First-principles data

| Crystal | Symmetry | Theory | Result |
|---|---|---|---|
| PdAg2Se | Cmcm | r²SCAN+rVV10 | calculated energy band gap 0.00 eV |
| Mn2Ti3SnO12 | C2/m | r²SCAN+U | calculated energy band gap 0.99 eV |
| Mg32S6Se25Te | P-6m2, No. 187 | HSE | calculated minimum direct energy gap 3.33 eV |
| SbO2(OH)·H2O | Pc, No. 7 | HSE | calculated minimum direct energy gap 4.42 eV |